First-principles data

DFT-r2SCAN run on monoclinic CuAl [C2/m, monoclinic], Cl at a vacancy of Cu near Cu on Al's site, replacing one 2d Al atom, cell with β = 125° (remark: not checked against measurements) finished: formation energy relative to that of off-center Cl on Al's site, at the 2d Al site = -0.16 eV